Relaxed structures from a DFT study of CH3CH(CH3)OH adsorbed on Si/Ti-terminated Ti5Si3(0001)

They can include metastable forms and reference structures, such as a clean host or a free molecule. Learned potentials proposed many of the starting structures, and made any amorphous part.

A slab (C3H8OSi36Ti54, net moment 1.5 μB), relaxed in rev-vdW-DF2 with the first 48 atoms held:
102
Lattice="12.894 0 0 -6.447 11.1665 0 0 0 25" pbc="T T F"
Si 6.447 0.807 6
Si 2.525 1.458 6
Si 10.369 1.458 6
Ti 0 1.858 6
Ti 4.838 2.793 6
Ti 8.056 2.793 6
Si 0 4.529 6
Si 3.922 5.18 6
Si 8.972 5.18 6
Ti 6.447 5.58 6
Ti -1.609 6.515 6
Ti 1.609 6.515 6
Si 6.447 8.251 6
Si -2.525 8.902 6
Si 2.525 8.902 6
Ti 0 9.303 6
Ti -4.838 10.237 6
Ti 4.838 10.237 6
Ti 4.298 0 7.276
Ti 8.596 0 7.276
Ti -2.149 3.722 7.276
Ti 2.149 3.722 7.276
Ti -4.298 7.444 7.276
Ti 4.298 7.444 7.276
Ti 1.609 0.929 8.552
Ti 11.285 0.929 8.552
Ti 6.447 1.864 8.552
Si 3.922 2.264 8.552
Si 8.972 2.264 8.552
Si 0 2.915 8.552
Ti 4.838 4.651 8.552
Ti 8.056 4.651 8.552
Ti 0 5.586 8.552
Si -2.525 5.987 8.552
Si 2.525 5.987 8.552
Si 6.447 6.637 8.552
Ti -1.609 8.373 8.552
Ti 1.609 8.373 8.552
Ti 6.447 9.308 8.552
Si -3.922 9.709 8.552
Si 3.922 9.709 8.552
Si 0 10.36 8.552
Ti 4.298 0 9.829
Ti 8.596 0 9.829
Ti -2.149 3.722 9.829
Ti 2.149 3.722 9.829
Ti -4.298 7.444 9.829
Ti 4.298 7.444 9.829
Ti 4.875 10.263 11.05
Si 6.444 0.778 11.081
Si 2.555 1.476 11.082
Si 10.339 1.477 11.091
Ti 0.001 1.833 11.062
Ti 4.864 2.807 11.082
Ti 8.028 2.808 11.086
Si 0.001 4.496 11.096
Si 3.893 5.191 11.083
Si 9.001 5.192 11.088
Ti 6.447 5.54 11.081
Ti -1.583 6.532 11.086
Ti 1.586 6.534 11.085
Si -2.562 8.923 11.104
Si 2.571 8.928 11.115
Ti 0.004 9.272 11.085
Ti -4.87 10.261 11.063
Si 6.448 8.217 11.155
Ti 4.311 0.014 12.534
Ti 8.566 0.03 12.531
Ti 2.158 3.719 12.538
Ti 10.736 3.717 12.541
Ti 4.304 7.4 12.539
Ti 8.599 7.414 12.539
Ti 1.586 0.904 13.428
Ti 11.304 0.901 13.455
Ti 6.446 1.851 13.464
Ti 4.813 4.646 13.464
Ti 8.089 4.654 13.473
Ti 0.002 5.568 13.47
Ti -1.616 8.372 13.472
Ti 1.597 8.362 13.466
Si 3.901 9.701 13.537
Si 0.001 2.879 13.647
Si -3.934 9.713 13.605
Si 3.948 2.275 13.685
Si 8.945 2.279 13.696
Si -2.481 5.998 13.692
Si 2.485 5.996 13.695
Si 6.453 6.567 13.665
Ti 6.447 9.274 13.664
Si -0.004 10.316 13.693
O 6.192 9.15 15.816
H 12.064 0.727 15.863
H 5.366 8.624 15.858
H -4.905 11.128 16.256
H 4.223 10.906 16.462
C 11.685 0.092 16.693
C 6.205 10.111 16.938
C -5.258 10.563 17.134
H -4.587 9.706 17.276
H 11.636 0.736 17.584
H 5.878 9.529 17.816
H 1.252 0.052 18.013

A slab (C3H8OSi36Ti54, net moment 1.6 μB), relaxed in rev-vdW-DF2 with the first 48 atoms held:
102
Lattice="12.894 0 0 -6.447 11.1665 0 0 0 25" pbc="T T F"
Si 6.447 0.807 6
Si 2.525 1.458 6
Si 10.369 1.458 6
Ti 0 1.858 6
Ti 4.838 2.793 6
Ti 8.056 2.793 6
Si 0 4.529 6
Si 3.922 5.18 6
Si 8.972 5.18 6
Ti 6.447 5.58 6
Ti -1.609 6.515 6
Ti 1.609 6.515 6
Si 6.447 8.251 6
Si -2.525 8.902 6
Si 2.525 8.902 6
Ti 0 9.303 6
Ti -4.838 10.237 6
Ti 4.838 10.237 6
Ti 4.298 0 7.276
Ti 8.596 0 7.276
Ti -2.149 3.722 7.276
Ti 2.149 3.722 7.276
Ti -4.298 7.444 7.276
Ti 4.298 7.444 7.276
Ti 1.609 0.929 8.552
Ti 11.285 0.929 8.552
Ti 6.447 1.864 8.552
Si 3.922 2.264 8.552
Si 8.972 2.264 8.552
Si 0 2.915 8.552
Ti 4.838 4.651 8.552
Ti 8.056 4.651 8.552
Ti 0 5.586 8.552
Si -2.525 5.987 8.552
Si 2.525 5.987 8.552
Si 6.447 6.637 8.552
Ti -1.609 8.373 8.552
Ti 1.609 8.373 8.552
Ti 6.447 9.308 8.552
Si -3.922 9.709 8.552
Si 3.922 9.709 8.552
Si 0 10.36 8.552
Ti 4.298 0 9.829
Ti 8.596 0 9.829
Ti -2.149 3.722 9.829
Ti 2.149 3.722 9.829
Ti -4.298 7.444 9.829
Ti 4.298 7.444 9.829
Si 6.447 0.77 11.096
Si 2.554 1.474 11.086
Si 10.344 1.478 11.085
Ti 0.003 1.828 11.082
Ti 4.865 2.811 11.083
Ti 8.03 2.809 11.087
Si 0 4.495 11.084
Si 3.886 5.202 11.1
Si 9 5.197 11.093
Ti 6.445 5.551 11.089
Ti -1.588 6.528 11.068
Ti 1.576 6.533 11.068
Si 6.452 8.221 11.083
Si -2.555 8.919 11.086
Ti -0.001 9.268 11.077
Ti -4.862 10.255 11.08
Ti 4.877 10.261 11.068
Si 2.558 8.921 11.157
Ti 4.289 0.006 12.535
Ti 8.61 0.024 12.535
Ti -2.143 3.72 12.539
Ti 2.145 3.705 12.534
Ti -4.302 7.449 12.538
Ti 4.329 7.45 12.536
Ti 0.007 5.6 13.44
Ti -1.597 8.373 13.443
Ti 1.624 0.937 13.465
Ti 11.275 0.955 13.461
Ti 6.452 1.857 13.467
Ti 4.84 4.655 13.466
Ti 8.079 4.665 13.472
Ti 6.466 9.29 13.46
Si 2.516 5.99 13.609
Si 3.989 9.75 13.623
Si -0.001 10.34 13.634
Si 3.962 2.287 13.684
Si 8.941 2.297 13.694
Si 0.004 2.884 13.683
Si -2.488 6.009 13.661
Si 6.458 6.595 13.701
Ti 1.675 8.405 13.675
Si -3.945 9.729 13.676
O 1.735 8.5 15.789
H 3.577 7.673 16.067
H 1.24 9.261 16.146
C 2.79 8.067 16.73
H 3.674 10.043 16.791
H 1.848 6.14 16.985
C 3.299 9.278 17.486
C 2.231 6.963 17.605
H 2.502 9.715 18.112
H 1.414 7.339 18.241
H 4.123 8.984 18.152
H 3.022 6.566 18.257

A slab (C3H8OSi36Ti54, net moment 1.5 μB), relaxed in rev-vdW-DF2 with the first 48 atoms held:
102
Lattice="12.894 0 0 -6.447 11.1665 0 0 0 25" pbc="T T F"
Si 6.447 0.807 6
Si 2.525 1.458 6
Si 10.369 1.458 6
Ti 0 1.858 6
Ti 4.838 2.793 6
Ti 8.056 2.793 6
Si 0 4.529 6
Si 3.922 5.18 6
Si 8.972 5.18 6
Ti 6.447 5.58 6
Ti -1.609 6.515 6
Ti 1.609 6.515 6
Si 6.447 8.251 6
Si -2.525 8.902 6
Si 2.525 8.902 6
Ti 0 9.303 6
Ti -4.838 10.237 6
Ti 4.838 10.237 6
Ti 4.298 0 7.276
Ti 8.596 0 7.276
Ti -2.149 3.722 7.276
Ti 2.149 3.722 7.276
Ti -4.298 7.444 7.276
Ti 4.298 7.444 7.276
Ti 1.609 0.929 8.552
Ti 11.285 0.929 8.552
Ti 6.447 1.864 8.552
Si 3.922 2.264 8.552
Si 8.972 2.264 8.552
Si 0 2.915 8.552
Ti 4.838 4.651 8.552
Ti 8.056 4.651 8.552
Ti 0 5.586 8.552
Si -2.525 5.987 8.552
Si 2.525 5.987 8.552
Si 6.447 6.637 8.552
Ti -1.609 8.373 8.552
Ti 1.609 8.373 8.552
Ti 6.447 9.308 8.552
Si -3.922 9.709 8.552
Si 3.922 9.709 8.552
Si 0 10.36 8.552
Ti 4.298 0 9.829
Ti 8.596 0 9.829
Ti -2.149 3.722 9.829
Ti 2.149 3.722 9.829
Ti -4.298 7.444 9.829
Ti 4.298 7.444 9.829
Ti 4.875 10.262 11.05
Si 6.444 0.778 11.081
Si 2.556 1.476 11.082
Si 10.339 1.477 11.091
Ti 0.001 1.834 11.062
Ti 4.864 2.807 11.081
Ti 8.028 2.807 11.086
Si 0.001 4.496 11.095
Si 3.894 5.19 11.083
Si 9.001 5.192 11.088
Ti 6.447 5.539 11.08
Ti -1.583 6.532 11.086
Ti 1.586 6.534 11.085
Si -2.561 8.923 11.104
Si 2.571 8.927 11.114
Ti 0.004 9.272 11.085
Ti -4.87 10.261 11.064
Si 6.448 8.217 11.156
Ti 4.311 0.013 12.534
Ti 8.566 0.029 12.531
Ti 2.158 3.719 12.538
Ti 10.736 3.717 12.541
Ti 4.303 7.4 12.538
Ti 8.6 7.415 12.539
Ti 1.587 0.905 13.43
Ti 11.307 0.9 13.453
Ti 6.446 1.851 13.464
Ti 4.813 4.646 13.464
Ti 8.089 4.653 13.473
Ti 0.002 5.568 13.47
Ti -1.617 8.372 13.472
Ti 1.598 8.362 13.466
Si 3.903 9.702 13.539
Si 0.002 2.879 13.648
Si -3.935 9.713 13.608
Si 3.948 2.274 13.684
Si 8.945 2.278 13.695
Si -2.481 5.998 13.692
Si 2.485 5.996 13.696
Si 6.453 6.565 13.662
Ti 6.446 9.271 13.666
Si -0.004 10.316 13.692
H 5.359 8.597 15.85
O 6.187 9.121 15.816
H 12.09 0.696 15.886
H -4.883 11.058 16.292
H 4.237 10.895 16.481
C 11.705 0.064 16.715
C 6.206 10.066 16.951
C -5.252 10.492 17.163
H -4.596 9.623 17.304
H 11.666 0.703 17.61
H 5.863 9.476 17.819
H -5.185 11.14 18.048

A slab (C3H8OSi36Ti54, net moment 1.6 μB), relaxed in rev-vdW-DF2 with the first 48 atoms held:
102
Lattice="12.894 0 0 -6.447 11.1665 0 0 0 25" pbc="T T F"
Si 6.447 0.807 6
Si 2.525 1.458 6
Si 10.369 1.458 6
Ti 0 1.858 6
Ti 4.838 2.793 6
Ti 8.056 2.793 6
Si 0 4.529 6
Si 3.922 5.18 6
Si 8.972 5.18 6
Ti 6.447 5.58 6
Ti -1.609 6.515 6
Ti 1.609 6.515 6
Si 6.447 8.251 6
Si -2.525 8.902 6
Si 2.525 8.902 6
Ti 0 9.303 6
Ti -4.838 10.237 6
Ti 4.838 10.237 6
Ti 4.298 0 7.276
Ti 8.596 0 7.276
Ti -2.149 3.722 7.276
Ti 2.149 3.722 7.276
Ti -4.298 7.444 7.276
Ti 4.298 7.444 7.276
Ti 1.609 0.929 8.552
Ti 11.285 0.929 8.552
Ti 6.447 1.864 8.552
Si 3.922 2.264 8.552
Si 8.972 2.264 8.552
Si 0 2.915 8.552
Ti 4.838 4.651 8.552
Ti 8.056 4.651 8.552
Ti 0 5.586 8.552
Si -2.525 5.987 8.552
Si 2.525 5.987 8.552
Si 6.447 6.637 8.552
Ti -1.609 8.373 8.552
Ti 1.609 8.373 8.552
Ti 6.447 9.308 8.552
Si -3.922 9.709 8.552
Si 3.922 9.709 8.552
Si 0 10.36 8.552
Ti 4.298 0 9.829
Ti 8.596 0 9.829
Ti -2.149 3.722 9.829
Ti 2.149 3.722 9.829
Ti -4.298 7.444 9.829
Ti 4.298 7.444 9.829
Si 6.446 0.765 11.1
Si 2.548 1.477 11.083
Si 10.34 1.475 11.086
Ti -0.003 1.829 11.081
Ti 4.864 2.806 11.089
Ti 8.027 2.808 11.082
Si 0 4.495 11.086
Si 3.893 5.196 11.093
Si 9.004 5.199 11.096
Ti 6.447 5.55 11.088
Ti -1.579 6.532 11.077
Ti 1.588 6.527 11.067
Si 6.442 8.22 11.085
Si 2.554 8.919 11.085
Ti 0.001 9.266 11.069
Ti -4.879 10.261 11.066
Ti 4.862 10.255 11.082
Si -2.56 8.922 11.158
Ti 4.279 0.025 12.536
Ti 8.611 0.004 12.534
Ti 2.145 3.716 12.538
Ti 10.746 3.712 12.535
Ti 8.567 7.444 12.536
Ti 4.299 7.451 12.538
Ti -0.006 5.598 13.444
Ti 1.594 8.372 13.44
Ti 11.271 0.937 13.464
Ti 1.616 0.955 13.46
Ti 6.444 1.864 13.466
Ti 4.814 4.664 13.472
Ti 8.059 4.658 13.467
Ti 6.429 9.286 13.461
Si -2.509 5.995 13.633
Si -3.991 9.746 13.62
Si 0.001 10.349 13.612
Si 3.954 2.296 13.7
Si 8.934 2.287 13.682
Si -0.006 2.885 13.678
Si 2.488 6.007 13.659
Si 6.434 6.593 13.696
Ti -1.67 8.414 13.675
Si 3.947 9.728 13.682
O -1.79 8.42 15.789
H -2.206 7.611 16.142
H -2.02 10.428 16.061
C -1.957 9.552 16.727
H -4.107 9.303 16.788
H 0.181 9.725 16.98
C -3.257 9.373 17.483
C -0.722 9.636 17.601
H -3.226 8.466 18.111
H -3.426 10.232 18.147
H -0.629 8.745 18.24
H -0.784 10.523 18.249

A slab (C3H8OSi36Ti54, net moment 1.6 μB), relaxed in rev-vdW-DF2 with the first 48 atoms held:
102
Lattice="12.894 0 0 -6.447 11.1665 0 0 0 25" pbc="T T F"
Si 6.447 0.807 6
Si 2.525 1.458 6
Si 10.369 1.458 6
Ti 0 1.858 6
Ti 4.838 2.793 6
Ti 8.056 2.793 6
Si 0 4.529 6
Si 3.922 5.18 6
Si 8.972 5.18 6
Ti 6.447 5.58 6
Ti -1.609 6.515 6
Ti 1.609 6.515 6
Si 6.447 8.251 6
Si -2.525 8.902 6
Si 2.525 8.902 6
Ti 0 9.303 6
Ti -4.838 10.237 6
Ti 4.838 10.237 6
Ti 4.298 0 7.276
Ti 8.596 0 7.276
Ti -2.149 3.722 7.276
Ti 2.149 3.722 7.276
Ti -4.298 7.444 7.276
Ti 4.298 7.444 7.276
Ti 1.609 0.929 8.552
Ti 11.285 0.929 8.552
Ti 6.447 1.864 8.552
Si 3.922 2.264 8.552
Si 8.972 2.264 8.552
Si 0 2.915 8.552
Ti 4.838 4.651 8.552
Ti 8.056 4.651 8.552
Ti 0 5.586 8.552
Si -2.525 5.987 8.552
Si 2.525 5.987 8.552
Si 6.447 6.637 8.552
Ti -1.609 8.373 8.552
Ti 1.609 8.373 8.552
Ti 6.447 9.308 8.552
Si -3.922 9.709 8.552
Si 3.922 9.709 8.552
Si 0 10.36 8.552
Ti 4.298 0 9.829
Ti 8.596 0 9.829
Ti -2.149 3.722 9.829
Ti 2.149 3.722 9.829
Ti -4.298 7.444 9.829
Ti 4.298 7.444 9.829
Si 6.447 0.773 11.086
Si 2.554 1.475 11.086
Si 10.339 1.475 11.085
Ti 0 1.834 11.068
Ti 4.865 2.805 11.081
Ti 8.029 2.806 11.081
Si 0.001 4.496 11.093
Si 3.893 5.191 11.084
Si 9.001 5.191 11.084
Ti 6.447 5.535 11.068
Ti -1.583 6.53 11.088
Ti 1.584 6.532 11.087
Si -2.558 8.92 11.096
Si 2.561 8.922 11.1
Ti 0.002 9.27 11.082
Ti -4.867 10.256 11.076
Ti 4.869 10.257 11.07
Si 6.448 8.213 11.157
Ti 4.308 0.008 12.535
Ti 8.585 0.009 12.535
Ti 2.155 3.72 12.538
Ti 10.74 3.72 12.538
Ti -4.284 7.418 12.535
Ti 4.288 7.418 12.536
Ti 1.602 0.918 13.443
Ti 11.292 0.917 13.441
Ti 6.447 1.847 13.465
Ti 4.812 4.645 13.461
Ti 8.084 4.646 13.46
Ti 0.001 5.561 13.472
Ti -1.615 8.371 13.467
Ti 1.611 8.369 13.466
Si 6.449 6.559 13.623
Si -3.936 9.718 13.629
Si 3.932 9.715 13.615
Si 3.952 2.275 13.68
Si 8.943 2.276 13.68
Si 0 2.872 13.661
Si -2.481 5.997 13.696
Si 2.484 5.997 13.696
Ti 6.444 9.236 13.676
Si 0 10.315 13.683
O 6.507 9.136 15.79
H 4.889 7.93 16.076
H 7.418 9.193 16.137
C 5.625 8.42 16.735
H 6.919 6.685 16.77
H 4.406 10.181 17.015
C 6.441 7.38 17.475
C 4.944 9.441 17.624
H 5.791 6.799 18.144
H 7.218 7.859 18.095
H 4.218 8.939 18.28
H 5.677 9.965 18.256
